[PBE] willemite-II silicon nitride, C-on-N substitution, 1-in-16 replacement: net spin moment of the cell = 1 μB, largest spin moment on one atom = 0.345 μB
[PBEsol] Rh3Si2 (space group P-3m1), (0001) surface, 5.0 Å film: density of states within about 0.2 eV of the Fermi level = 0.573 states/eV per atom
[PBE+D3(BJ)] tungsten ditelluride (WTe2) (space group Pmn21, No. 31), sheet, 2-layer stack: density of states within about 0.2 eV of the Fermi level = 0.187 states/eV per atom
[AM05] K2ReI3Cl3 (space group Fmm2) (remark: doubtful: it includes the strain energy of another functional's geometry): energy of formation = -0.91 eV/atom
[PBEsol] ScAlN2 (scandium aluminum nitride) (space group P3m1, No. 156), (11-20) facet, film thickness 10.0 Å: electron affinity = 2.09 eV
[PBEsol+D3(BJ)] Ga2 In2 S3 Se1 (space group P3m1, No. 156), neutral interstitial S, vs. pure elements, 32 atoms/cell (remark: doubtful: it includes the strain energy of another functional's geometry): defect formation energy = 0.92 eV
[PBEsol] Se1 Te1 Zn2 (space group R3m, No. 160), neutral antisite Zn on the Se sublattice, vs. pure elements, 28 atoms/cell: defect formation energy = 4.14 eV
[PBEsol] HfZr2TiO8 (hafnium zirconium titanium oxide) (space group Cmm2, No. 35), neutral vacancy on the O sublattice (site 2 of 4), 24-atom supercell: mean outward shift of the defect site's first shell of neighbours = 0.118 Å, largest shift of a host atom = 0.160 Å
[LDA] N2 O1 Ti2 (space group Cmc21, No. 36), (010) facet, film thickness 6.0 Å: calculated smallest direct gap = 2.190 eV
[PBEsol] NaTl-type lithium aluminide, (110) facet, film thickness 4.5 Å: density of states within about 0.2 eV of the Fermi level = 0.325 states/eV per atom
[LDA] CdI2-type iron(II) bromide (space group P-3m1, No. 164), sheet, 2-layer stack: density of states within about 0.2 eV of the Fermi level = 1.257 states/eV per atom, spin polarisation near the Fermi level = -100 %, largest spin moment on one atom = 3.329 μB
[GLLB-SC] As1 N5 P2 (space group Cm, No. 8): mean electron mass = 0.45 m_e
[PBE] HfTi3O8 (space group P2), neutral Ti vacancy (site 2 of 3), 24-atom cell: mean outward shift of the defect site's first shell of neighbours = 0.178 Å, largest shift of a host atom = 0.297 Å
[PBE+D3(BJ)] Al1 As2 In2 P1 (space group Cm, No. 8), (010) facet, film thickness 4.1 Å (remark: doubtful: it includes the strain energy of another functional's geometry): surface energy = 0.68 J/m2
[PBEsol] Hf1 N1 P1 Pb1 (space group R3m, No. 160), sheet, 3-layer stack (remark: doubtful): work function = 5.21 eV
[optB88-vdW] intermetallic CoPd2Ni (space group P4/mmm, No. 123): density of states within about 0.4 eV of the Fermi level = 1.466 states/eV per atom, spin polarisation near the Fermi level = -70.07 %, largest spin moment on one atom = 1.906 μB